Simulation summary

crystal  theory  binding energy [meV/Å²]  spacing [Å]  interface dipole [eV]
bilayer with SiH on top of bismuth tellurobromide  r2SCAN+rVV10  6.95  2.71  0.00463